Calculated properties

Q: What does r2SCAN + SOC give for mobile electrons in ZnCaAs [C2/m] (remark: The undoped crystal's own electrons and holes change the coefficient by 10 μV/K or more up to 10¹⁸ per cm³ at 600 K and up to 10¹⁹ at 900 K, and the second set's often at heavier doping and lower temperature too. Those values hang on the gap, and on giving electrons and holes the same relaxation time. r2SCAN usually makes a gap too narrow. HSE06 gives these bands a gap of 0.77 eV)?
A: The thermoelectric power at 300 K and a carrier density of 1e+18 cm⁻³ is -427 uV/K, the thermoelectric power at 300 K and a carrier density of 1e+19 cm⁻³ is -233 uV/K, the thermoelectric power at 300 K and a carrier density of 1e+20 cm⁻³ is -82 uV/K and the thermoelectric power at 300 K and a carrier density of 1e+21 cm⁻³ is -69 uV/K.

Q: What does r2SCAN + SOC give for electrons in hexagonal La(OH)3 [P63/m]?
A: The thermoelectric power at 300 K and a carrier density of 1e+18 cm⁻³ is -433 uV/K, the thermoelectric power at 300 K and a carrier density of 1e+19 cm⁻³ is -240 uV/K, the thermoelectric power at 300 K and a carrier density of 1e+20 cm⁻³ is -85 uV/K and the thermoelectric power at 300 K and a carrier density of 1e+21 cm⁻³ is -20 uV/K.

Task: estimate the HSE06 + SOC result for hole carriers in SnTi₂CaO₆ [Amm2].
Answer: thermoelectric power at 300 K and a carrier density of 1e+18 cm⁻³ 570 uV/K, thermoelectric power at 300 K and a carrier density of 1e+19 cm⁻³ 372 uV/K, thermoelectric power at 300 K and a carrier density of 1e+20 cm⁻³ 181 uV/K and thermoelectric power at 300 K and a carrier density of 1e+21 cm⁻³ 47 uV/K

Task: estimate the r2SCAN + SOC result for hole carriers in HfSc₂S₅ [Cmcm].
Answer: thermoelectric power at 300 K and a carrier density of 1e+18 cm⁻³ 471 uV/K, thermoelectric power at 300 K and a carrier density of 1e+19 cm⁻³ 276 uV/K, thermoelectric power at 300 K and a carrier density of 1e+20 cm⁻³ 110 uV/K and thermoelectric power at 300 K and a carrier density of 1e+21 cm⁻³ 33 uV/K

Task: estimate the HSE06 + SOC result for mobile electrons in Hg₂MgTe₃ [Cmc2₁].
Answer: thermoelectric power at 300 K and a carrier density of 1e+18 cm⁻³ -184 uV/K and thermoelectric power at 300 K and a carrier density of 1e+19 cm⁻³ -59 uV/K

Q: What does r2SCAN + SOC give for mobile electrons in PbAs₂O₆ [P3̄1m]?
A: The thermoelectric power at 300 K and a carrier density of 1e+18 cm⁻³ is -366 uV/K, the thermoelectric power at 300 K and a carrier density of 1e+19 cm⁻³ is -180 uV/K and the thermoelectric power at 300 K and a carrier density of 1e+20 cm⁻³ is -53 uV/K.

Task: estimate the HSE06 + SOC result for hole carriers in V₄Ag₂SrO₁₂ [P4/nbm] (remark: The holes are so heavy that they may hop rather than move in bands, which the calculation assumes).
Answer: thermoelectric power at 300 K and a carrier density of 1e+18 cm⁻³ 717 uV/K, thermoelectric power at 300 K and a carrier density of 1e+19 cm⁻³ 519 uV/K, thermoelectric power at 300 K and a carrier density of 1e+20 cm⁻³ 323 uV/K and thermoelectric power at 300 K and a carrier density of 1e+21 cm⁻³ 137 uV/K

Q: What does HSE06 + SOC give for mobile electrons in Al₂CaC₂ [P3̄m1]?
A: The thermoelectric power at 300 K and a carrier density of 1e+18 cm⁻³ is -521 uV/K, the thermoelectric power at 300 K and a carrier density of 1e+19 cm⁻³ is -324 uV/K, the thermoelectric power at 300 K and a carrier density of 1e+20 cm⁻³ is -143 uV/K and the thermoelectric power at 300 K and a carrier density of 1e+21 cm⁻³ is -34 uV/K.

Q: What does r2SCAN + SOC give for electrons in PrPt3B [P4mm] (remark: The undoped crystal's own electrons and holes change the coefficient by 10 μV/K or more up to 10²⁰ per cm³ at 300 K, up to 10²¹ at 600 K and up to 10²¹ at 900 K, and the second set's often at heavier doping and lower temperature too. Those values hang on the overlap, and on giving electrons and holes the same relaxation time. r2SCAN can close a real gap. In the DFT code and without spin-orbit coupling, HSE06 gives these bands no gap)?
A: The thermoelectric power at 300 K and a carrier density of 1e+18 cm⁻³ is -2 uV/K, the thermoelectric power at 300 K and a carrier density of 1e+19 cm⁻³ is -2 uV/K, the thermoelectric power at 300 K and a carrier density of 1e+20 cm⁻³ is -2 uV/K and the thermoelectric power at 300 K and a carrier density of 1e+21 cm⁻³ is -3 uV/K.

Q: What does r2SCAN + SOC give for mobile electrons in C₆H₅O₃PSn [Cc]?
A: The thermoelectric power at 300 K and a carrier density of 1e+18 cm⁻³ is -680 uV/K, the thermoelectric power at 300 K and a carrier density of 1e+19 cm⁻³ is -482 uV/K, the thermoelectric power at 300 K and a carrier density of 1e+20 cm⁻³ is -287 uV/K and the thermoelectric power at 300 K and a carrier density of 1e+21 cm⁻³ is -111 uV/K.

Q: What does HSE06 + SOC give for mobile electrons in H₅As₃O₁₀ [P1̄]?
A: The thermoelectric power at 300 K and a carrier density of 1e+18 cm⁻³ is -412 uV/K, the thermoelectric power at 300 K and a carrier density of 1e+19 cm⁻³ is -220 uV/K and the thermoelectric power at 300 K and a carrier density of 1e+20 cm⁻³ is -73 uV/K.

Q: What does r2SCAN + SOC give for hole carriers in trirutile WNbLiO₆?
A: The thermoelectric power at 300 K and a carrier density of 1e+18 cm⁻³ is 622 uV/K, the thermoelectric power at 300 K and a carrier density of 1e+19 cm⁻³ is 424 uV/K, the thermoelectric power at 300 K and a carrier density of 1e+20 cm⁻³ is 232 uV/K and the thermoelectric power at 300 K and a carrier density of 1e+21 cm⁻³ is 67 uV/K.